Computed values

compound; symmetry; method; result
Ir₃Sc₂Si₄; Cmce; r2SCAN; volume per atom 15.2 Å3/atom
TbFe2B2; I4/mmm; r2SCAN; "energy width ΔE of the hyperbolic window 0.00 eV; interband ε2 averaged over 800–2500 nm 31"